First-principles data

Calculations on CaPd6Sb [P4/mmm] with r2SCAN yield a magnitude of C_Q(Sb) of 38.5 MHz and a Sb NQR frequency ν_NQR (highest line) of 11.6 MHz.